DFT results

Task: estimate the HISS result for tetragonal Ti₂Ge(0 0 1) (I4/mmm) (14.3-Å-thick slab).
Answer: WF 3.69 eV

Task: estimate the r2SCAN result for a (100) film of Zr2Ge (about 8 Å thick).
Answer: WF 3.59 eV

Task: estimate the LDA result for the (001) surface of TaVSi (Pnma) (7.8 Å film).
Answer: WF 4.38 eV

Task: estimate the HSE06 result for hexagonal VIr₃(0001) (P6₃/mmc) (4.3-Å-thick slab).
Answer: WF 5.09 eV

Q: What does r2SCAN give for the (110) surface of Pd4In3Al (P4/mmm) (6.6 Å film)?
A: The WF is 4.57 eV.

Task: estimate the PBEsol result for orthorhombic Ti₅TaRu₆(0 0 1) (Immm) (13.0-Å-thick slab).
Answer: WF 4.57 eV

Task: estimate the LDA result for tetragonal Ti₅Se₄(1 0 1) (I4/m) (12.9-Å-thick slab).
Answer: WF 3.40 eV

Task: estimate the optB86b-vdW result for orthorhombic Pu(0 1 0) (Fddd) (6.9-Å-thick slab).
Answer: WF 3.42 eV

Q: What does r2SCAN give for rhombohedral PdAu₂Zn₂(0001) (R3̄m) (9.5-Å-thick slab) (remark: doubtful)?
A: The WF is 4.50 eV.

Q: What does PBEsol give for tetragonal PtAu₈(0 0 1) (I4/mmm) (4.1-Å-thick slab)?
A: The WF is 5.50 eV.

Task: estimate the r2SCAN result for cubic MgMnRhPt(1 1 0) (F4̄3m) (8.6-Å-thick slab).
Answer: WF 4.31 eV

Task: estimate the PBEsol result for tetragonal V₂RhPd₂(1 1 0) (I4/mmm) (7.6-Å-thick slab).
Answer: WF 4.70 eV

Task: estimate the LDA result for a slab cut parallel to the (010) plane of MoCr (around 11 Å thick, {110} surface in the parent cubic setting).
Answer: WF 4.84 eV

Q: What does r2SCAN give for the (10-10) surface of PdZn5 (P-62m) (4.1 Å film)?
A: The WF is 3.84 eV.

Q: What does HSE06 give for hexagonal YAuSi(101̄0) (P6̄2m) (6.0-Å-thick slab)?
A: The WF is 3.11 eV.

Q: What does PBEsol give for a slab cut parallel to the (112̄0) plane of CaLaPd₄Ga₂ (thickness ≈ 9 Å, Mg substituted for the outermost Ca)?
A: The WF is 3.91 eV.

Task: estimate the vdW-DF2 result for tetragonal TiVAs(1 0 0) (P4/nmm) (7.1-Å-thick slab).
Answer: WF 3.77 eV

Q: What does r2SCAN give for orthorhombic ZrTiPt₂Si₂(0 1 0) (Pmc2₁) (7.4-Å-thick slab)?
A: The WF is 3.92 eV.

Q: What does r2SCAN give for trigonal Cr₂NbMoN₄(112̄0) (P3m1) (7.0-Å-thick slab)?
A: The WF is 4.02 eV.

Q: What does PBEsol give for the (110) surface of MnCu2Ga (Fm-3m) (8.3 Å film)?
A: The WF is 4.58 eV.

Task: estimate the LDA result for a slab cut parallel to the (100) plane of SnTe₅ (thickness ≈ 11 Å, S substituted for the outermost Te).
Answer: WF 5.88 eV

Q: What does SG4 give for orthorhombic Zr₂PdSi₂(1 0 0) (Immm) (7.6-Å-thick slab)?
A: The WF is 3.77 eV.

Task: estimate the PBEsol result for tetragonal MgLa₂Cu₂(1 0 1) (P4/mbm) (5.2-Å-thick slab).
Answer: WF 2.79 eV

Q: What does HSE12 give for the (010) surface of Zr5TiZn6 (Cmmm) (6.9 Å film)?
A: The WF is 4.07 eV.